formula, space group, case, theory, remark, result, experimental value
KLiTlP, "R3m, #160", -, PBEsol, -, minimum optical phonon frequency ω_min at the Γ point (imaginary modes negative) 75.83 1/cm, -
MnMoP2, P63/mmc, -, PBEsol, -, minimum optical phonon frequency ω_min at the Γ point (imaginary modes negative) 139.1 1/cm, -
In7P4As3, "R3m, #160", "R3m-ordered, unlike-pair fraction 29%", GFN1-xTB (tight binding), -, minimum optical phonon frequency ω_min at the Γ point (imaginary modes negative) 16.24 1/cm, -
FeCo2Ni, "P4/mmm, #123", -, MACE-MPA-0 (machine-learned potential), -, minimum optical phonon frequency ω_min at the Γ point (imaginary modes negative) 153.3 1/cm, -
potarite (PdHg), P4/mmm, -, r²SCAN, -, minimum optical phonon frequency ω_min at the Γ point (imaginary modes negative) 115.2 1/cm, -
Ca3Sc2O6, "I4/mmm, #139", -, SG4, -, minimum optical phonon frequency ω_min at the Γ point (imaginary modes negative) -101.4 1/cm; mean high-frequency relative permittivity 4.157; n_∞ (orientational average) 2.039; birefringence (n_e − n_o) -0.009, -
Ba2ZnSeO6, "Fm-3m, #225", -, vdW-DF3-opt2, -, minimum optical phonon frequency ω_min at the Γ point (imaginary modes negative) 131.5 1/cm, -
Ir2Rh4Al3Sn3, "Pmmm, #47", -, PET-OMat-S (machine-learned potential), -, minimum optical phonon frequency ω_min at the Γ point (imaginary modes negative) 57.84 1/cm, -
ScSiTe3, "P-31m, #162", -, PET-OMAD-S+D3(BJ) (machine-learned potential), -, minimum optical phonon frequency ω_min at the Γ point (imaginary modes negative) 61.50 1/cm, -
ScCr2Si2, I4/mmm, -, MACE-MPA-0 (machine-learned potential), not the ground state, minimum optical phonon frequency ω_min at the Γ point (imaginary modes negative) -61.80 1/cm, -
Si6H12N3OP, R3m, -, MACE-MPA-0+D3(BJ) (machine-learned potential), doubtful: it relaxed to a cell whose proportions differ from the given one's by over 8%, minimum optical phonon frequency ω_min at the Γ point (imaginary modes negative) 67.22 1/cm, -
TiNb4Mo, "F-43m, #216", -, PBEsol, -, minimum optical phonon frequency ω_min at the Γ point (imaginary modes negative) 105.6 1/cm, -
Ba2Cu3O5, "Cmmm, #65", -, PET-OMat-S (machine-learned potential), -, minimum optical phonon frequency ω_min at the Γ point (imaginary modes negative) 37.16 1/cm, -
MoRu5Si4, P4/mmm, -, SevenNet-0 (machine-learned potential), -, minimum optical phonon frequency ω_min at the Γ point (imaginary modes negative) 46.70 1/cm, -
C3H9Br2IS, C2/c, at 4 GPa, r²SCAN, -, minimum optical phonon frequency ω_min at the Γ point (imaginary modes negative) 26.38 1/cm, -
Li3N (lithium nitride), "P6/mmm, #191", under biaxial strain of -1% in the (0001) plane, r²SCAN, -, minimum optical phonon frequency ω_min at the Γ point (imaginary modes negative) -66.55 1/cm; mean high-frequency relative permittivity 5.115; n_∞ (orientational average) 2.262, "unstrained Li3N (P6/mmm): refractive index 2.12 (at 589 nm, only one index listed)"
Y3ScGeBiSe2, Pm, -, PET-OMat-S (machine-learned potential), -, minimum optical phonon frequency ω_min at the Γ point (imaginary modes negative) 69.57 1/cm, -
Fe2Ru9Zn, "P4/mmm, #123", -, PET-OMat-S (machine-learned potential), -, minimum optical phonon frequency ω_min at the Γ point (imaginary modes negative) 83.12 1/cm, -
Cs2UO2Cl4, C2/m, +4.5% biaxial strain in the (010) plane, PBEsol, -, minimum optical phonon frequency ω_min at the Γ point (imaginary modes negative) 18.34 1/cm; mean high-frequency relative permittivity 2.855; n_∞ (orientational average) 1.690, "unstrained Cs2UO2Cl4 (C2/m): refractive index 1.695 (at 589 nm, greatest principal value)"
RePd12, "Im-3, #204", -, PET-OMat-S (machine-learned potential), -, minimum optical phonon frequency ω_min at the Γ point (imaginary modes negative) 79.97 1/cm, -
Mo3Ir2Ni, P-6m2, -, HSE06, -, minimum optical phonon frequency ω_min at the Γ point (imaginary modes negative) 63.36 1/cm, -
Ni3Cu2Ga, "Cmmm, #65", -, MACE-MPA-0 (machine-learned potential), -, minimum optical phonon frequency ω_min at the Γ point (imaginary modes negative) 122.8 1/cm, -
SrAgSn, "P-6m2, #187", -, MACE-MPA-0 (machine-learned potential), -, minimum optical phonon frequency ω_min at the Γ point (imaginary modes negative) 69.47 1/cm, -
Fe2CoNi4, Imm2, -, PET-OMat-S (machine-learned potential), -, minimum optical phonon frequency ω_min at the Γ point (imaginary modes negative) 78.38 1/cm, -
orthorhombic silicon diselenide, -, -, MACE-MPA-0+D3(BJ) (machine-learned potential), -, minimum optical phonon frequency ω_min at the Γ point (imaginary modes negative) 49.65 1/cm, -
Ga2AlPTe3, "Cm, #8", -, MACE-MPA-0 (machine-learned potential), -, minimum optical phonon frequency ω_min at the Γ point (imaginary modes negative) 37.17 1/cm, -
CsAsH4, "C2, #5", -, PBEsol, -, minimum optical phonon frequency ω_min at the Γ point (imaginary modes negative) 23.57 1/cm; mean high-frequency relative permittivity 3.760; n_∞ (orientational average) 1.939, -
BaLaPd2As2, P-3m1, -, PET-OMat-S (machine-learned potential), -, minimum optical phonon frequency ω_min at the Γ point (imaginary modes negative) 62.43 1/cm, -
Ti2P, "Pnma, #62", -, PET-OMat-S (machine-learned potential), -, minimum optical phonon frequency ω_min at the Γ point (imaginary modes negative) 154.9 1/cm, -
Al4N3P, "R3m, #160", -, PBEsol, -, minimum optical phonon frequency ω_min at the Γ point (imaginary modes negative) 95.59 1/cm; spectral reflectance at 589 nm 8.688 %; refractive index at 589 nm 1.762; imaginary part of the refractive index at 589 nm 0.300; refractive index at 193 nm 2.428; imaginary part of the refractive index at 193 nm 2.127, -
C22H24Se4, "P-1, #2", constrained to the C22H24S4 lattice, rVV10, -, minimum optical phonon frequency ω_min at the Γ point (imaginary modes negative) -26.17 1/cm, -
ScBiIn2O6, P-6m2, -, SevenNet-l3i5 (machine-learned potential), -, minimum optical phonon frequency ω_min at the Γ point (imaginary modes negative) -77.31 1/cm, -